Simulation summary

PBEsol gives hexagonal KGaSi in No. 187 a lowest Γ-point phonon frequency excluding acoustic modes (imaginary reported as negative) of 92.78 cm^-1.
r²SCAN predicts that tetragonal TaVMoRu in No. 99 (biaxially strained by +1% in the (100) plane) has a lowest Γ-point phonon frequency excluding acoustic modes (imaginary reported as negative) of 122.6 cm^-1.
HSE06 gives VPt3 in Pm-3m (+1% uniaxial strain along [111]) a lowest Γ-point phonon frequency excluding acoustic modes (imaginary reported as negative) of 118.8 cm^-1.
PBEsol predicts that rhombohedral Hg6ZnS2Se5 in No. 160 (using the Cd6ZnS2Se5 cell parameters) has a lowest Γ-point phonon frequency excluding acoustic modes (imaginary reported as negative) of 13.42 cm^-1.
LDA gives cubic NaLiAgBi in No. 216 a lowest Γ-point phonon frequency excluding acoustic modes (imaginary reported as negative) of 94.27 cm^-1.
PBEsol predicts that YTaC2 in R-3m has a lowest Γ-point phonon frequency excluding acoustic modes (imaginary reported as negative) of 143.8 cm^-1, a phonon-induced electrical resistivity parallel to the basal plane at 300 K of 29.81 uOhm cm, a phonon contribution to the c-axis resistivity at 300 K of 22.95 uOhm cm, an electron-phonon coupling strength λ of 0.274 and an electron MFP at 300 K of 11.02 nm.
N12 gives SrMoO4 in R-3m a lowest Γ-point phonon frequency excluding acoustic modes (imaginary reported as negative) of -288.7 cm^-1, an ε∞ (isotropic average) of 10.31 and a long-wavelength index of refraction (isotropic average) of 3.210. In the lab, SrMoO4 (scheelite, I41/a) shows a refractive index of 1.94 (single crystal).
LDA gives cubic ZnLi3 in No. 221 (using the ZnAg3 cell parameters) a lowest Γ-point phonon frequency excluding acoustic modes (imaginary reported as negative) of 190.7 cm^-1.